Simulation summary

SnZrSe<sub>2</sub>Te<sub>2</sub> (Cm, no. 8), -3.6% biaxial strain in the (100) plane by r2SCAN+D3(BJ) → distance from zirconium to the furthest atom in its first coordination sphere 2.949 Å, ε<sub>⊥</sub> (normal to the (100) plane) 2.250 %
Zr10CrW (P-1), -0.8% biaxial strain in the (001) plane by DFT-r2SCAN (remark: doubtful: the result may have an error that comes from the set-up or the analysis) → distance from zirconium to the furthest atom in its first coordination sphere 3.735 Å
Zr4AsSe5 (C2/m), +2.4% biaxial strain in the (001) plane by DFT-r2SCAN → distance from zirconium to the furthest atom in its first coordination sphere 2.826 Å, ε<sub>⊥</sub> (normal to the (001) plane) -1.570 %
Ba3ZrTi2O9 (Amm2), at 12 GPa by DFT-r2SCAN → distance from zirconium to the furthest atom in its first coordination sphere 2.071 Å, volumetric change -5.903 %
HfZrB (P2/m, no. 10), +1.6% biaxial strain in the (001) plane by DFT-r2SCAN → distance from zirconium to the furthest atom in its first coordination sphere 3.278 Å, ε<sub>⊥</sub> (normal to the (001) plane) -0.841 %
Cs<sub>2</sub>Cu<sub>2</sub>ZrTe<sub>4</sub> (C222, no. 21) by DFT-HSE06 → distance from zirconium to the furthest atom in its first coordination sphere 2.724 Å
ordered Hf<sub>0.5</sub>Zr<sub>0.25</sub>Ti<sub>0.25</sub>Si (Pm, no. 6), -4.5% uniaxial strain along [100] by DFT-r2SCAN → distance from zirconium to the furthest atom in its first coordination sphere 2.857 Å, average Poisson strain 1.193 %
ZrMoSi (Pnma, no. 62), -0.75% biaxial strain in the (001) plane by DFT-r2SCAN → distance from zirconium to the furthest atom in its first coordination sphere 3.084 Å, ε<sub>⊥</sub> (normal to the (001) plane) 0.465 %
TiZrVTe<sub>6</sub> (Cm, no. 8), +0.8% biaxial strain in the (001) plane by r2SCAN+rVV10 → distance from zirconium to the furthest atom in its first coordination sphere 2.910 Å, ε<sub>⊥</sub> (normal to the (001) plane) -0.359 %
Zr<sub>2</sub>HfPdSi<sub>4</sub> (Pm, no. 6), +1.2% uniaxial strain along [100] by DFT-r2SCAN → distance from zirconium to the furthest atom in its first coordination sphere 3.081 Å, average Poisson strain -0.485 %
Zr<sub>2</sub>Te (Cmcm, no. 63) by DFT-r2SCAN → distance from zirconium to the furthest atom in its first coordination sphere 3.220 Å
ordered Zr<sub>0.75</sub>Ti<sub>0.25</sub>CoGe (Pm, no. 6), +0.8% uniaxial strain along [100] by DFT-r2SCAN → distance from zirconium to the furthest atom in its first coordination sphere 3.469 Å, average Poisson strain -0.204 %
ordered Hf<sub>0.25</sub>Zr<sub>0.25</sub>Ti<sub>0.5</sub>NiSi (Cm, no. 8), +1.6% uniaxial strain along [100] by DFT-r2SCAN → distance from zirconium to the furthest atom in its first coordination sphere 3.159 Å
Zr<sub>8</sub>Co<sub>2</sub>N (C2/m, no. 12), -1.2% uniaxial strain along [010] by DFT-r2SCAN → distance from zirconium to the furthest atom in its first coordination sphere 2.598 Å, average Poisson strain 0.370 %
ZrTa<sub>2</sub>Mo<sub>2</sub>C<sub>5</sub> (C2/m, no. 12), +2% biaxial strain in the (100) plane by DFT-r2SCAN → distance from zirconium to the furthest atom in its first coordination sphere 2.330 Å, ε<sub>⊥</sub> (normal to the (100) plane) -1.104 %
Zr<sub>2</sub>CoGe (P2<sub>1</sub>/m, no. 11), +1% biaxial strain in the (010) plane by DFT-r2SCAN → distance from zirconium to the furthest atom in its first coordination sphere 3.076 Å, ε<sub>⊥</sub> (normal to the (010) plane) -1.110 %
ZrS<sub>2</sub>I<sub>2</sub> (P-1, no. 2), +1% biaxial strain in the (001) plane by HSE06+D3 → distance from zirconium to the furthest atom in its first coordination sphere 3.384 Å, ε<sub>⊥</sub> (normal to the (001) plane) -0.545 %
Zr<sub>2</sub>Ta<sub>2</sub>C<sub>3</sub> (C2/m, no. 12), at 1.5 GPa by DFT-r2SCAN → distance from zirconium to the furthest atom in its first coordination sphere 2.360 Å, volumetric change -0.670 %
ordered Hf<sub>0.125</sub>Zr<sub>0.875</sub> (Immm, no. 71), -1.2% biaxial strain in the (100) plane by DFT-r2SCAN → distance from zirconium to the furthest atom in its first coordination sphere 3.320 Å, ε<sub>⊥</sub> (normal to the (100) plane) 0.594 %
zirconium pentatelluride (ZrTe<sub>5</sub>) (Cmcm, no. 63), -1.5% uniaxial strain along [001] by r2SCAN+D3(BJ) → distance from zirconium to the furthest atom in its first coordination sphere 3.010 Å, average Poisson strain 0.288 %
ordered Hf<sub>0.125</sub>Zr<sub>0.125</sub>Ti<sub>0.75</sub>N (Fmmm, no. 69) by DFT-r2SCAN → distance from zirconium to the furthest atom in its first coordination sphere 2.218 Å
Ta<sub>3</sub>Zr<sub>2</sub>Fe<sub>2</sub> (C2/m, no. 12), +1.2% biaxial strain in the (001) plane by DFT-r2SCAN → distance from zirconium to the furthest atom in its first coordination sphere 2.668 Å, ε<sub>⊥</sub> (normal to the (001) plane) -1.622 %
ZrNiGe (Pnma, no. 62) by DFT-r2SCAN → distance from zirconium to the furthest atom in its first coordination sphere 3.492 Å
Zr<sub>4</sub>Ti<sub>2</sub>BSb<sub>2</sub> (Amm2, no. 38), +2% biaxial strain in the (100) plane by DFT-r2SCAN → distance from zirconium to the furthest atom in its first coordination sphere 3.119 Å, ε<sub>⊥</sub> (normal to the (100) plane) -1.876 %
Ba<sub>2</sub>YZrO<sub>6</sub> (C2/m, no. 12), +2.25% biaxial strain in the (010) plane by DFT-r2SCAN → distance from zirconium to the furthest atom in its first coordination sphere 2.136 Å, ε<sub>⊥</sub> (normal to the (010) plane) -1.740 %
orthorhombic-I zirconium oxide (Pbca, no. 61) by DFT-r2SCAN → distance from zirconium to the furthest atom in its first coordination sphere 2.233 Å
Zr<sub>4</sub>HfAlN<sub>6</sub> (C2/m, no. 12), -0.5% biaxial strain in the (001) plane by DFT-r2SCAN → distance from zirconium to the furthest atom in its first coordination sphere 2.477 Å, ε<sub>⊥</sub> (normal to the (001) plane) 0.321 %
LaZrAgN (Cmcm, no. 63), +2% biaxial strain in the (100) plane by DFT-r2SCAN → distance from zirconium to the furthest atom in its first coordination sphere 2.328 Å, ε<sub>⊥</sub> (normal to the (100) plane) -1.421 %
HfZr<sub>2</sub>S<sub>2</sub>Te<sub>4</sub> (Cm, no. 8), +2.4% biaxial strain in the (001) plane by r2SCAN+D3(BJ) → distance from zirconium to the furthest atom in its first coordination sphere 2.933 Å, ε<sub>⊥</sub> (normal to the (001) plane) -1.358 %